Computed values

additional C atom in a-TaC, averaged over cells, highest saddle of the easiest percolating path | r2SCAN (remark: a learned potential made the glass) | closest host-atom distance from C 1.63 Å | number of nearest neighbours of C 4.3
additional C atom in a-Ta4N, averaged over cells, highest saddle of the easiest percolating path | r2SCAN (remark: a learned potential made the glass) | closest host-atom distance from C 2.01 Å | number of nearest neighbours of C 4.3